Simulation summary

crystal; case; theory; remark; result
amorphous InGaZnO4; "Ga atom (bonded to 4 O; 3.89 Å from the defect) at an O vacancy with one H 4.1 Å away (charge -1; as H on metal; the missing O was bonded to 2 Ga and 1 Zn; the metals nearest to the vacant site are In at 2.0 Å, In at 2.1 Å, In at 2.4 Å, Ga at 2.8 Å and Ga at 3.5 Å)"; HSE06 on r²SCAN geometries; "such values missed their lab check; a learned potential made the glass; it may ionize in a larger cell; metals trap two of the electrons, and in HSE06 such forms are almost never as stable as charge +1"; quadrupole coupling C_Q of ⁷¹Ga -27.0 MHz
amorphous ternary oxide containing gallium and zinc in a mole ratio of 5 to 1; "Ga atom (bonded to 4 O; 2.70 Å from the defect) at interstitial H (charge +1; as a hydroxyl; nearest metals Ga at 2.3 Å, Ga at 2.4 Å, Ga at 2.7 Å, Ga at 2.9 Å and Ga at 3.0 Å)"; LAK on r²SCAN geometries; "such values missed their lab check; a learned potential made the glass; the sign means little, as η is near 1"; quadrupole coupling C_Q of ⁷¹Ga 12.4 MHz
bare GaAs (110) substrate; "Ti atom (in C6H18N3Ti; bonded to 3 N, and to As of the surface) of the adsorbed product of the step Ti(NMe2)4 → Ti(NMe2)3* + NMe2*, coverage 0.74 per nm²"; r²SCAN ΔSCF on r²SCAN+rVV10 geometries; "not checked against measurements; the product may have lower forms; less sure, as electrons probably drifted into a level that the hole pulls down; less sure for a transition metal in a compound"; "core-level Ti 2p3/2 binding-energy shift (relative to Ti bonded to 4 N in gaseous Ti(NMe2)4) 0.12 eV; final-state (screening) part of the Ti 2p3/2 shift (relative to Ti bonded to 4 N in gaseous Ti(NMe2)4) -2.30 eV"
Pt diffusion along the (11-21)[1-100] symmetric tilt grain boundary in hcp Ru; -; RPBE; the same calculation in r2SCAN missed its lab check; "migration barrier of the pair of substitutional Pt and a vacancy on Ru sites (along [1-100]) 1.43 eV; migration barrier of the pair of substitutional Pt and a vacancy on Ru sites (along [11-2-6]) 1.43 eV"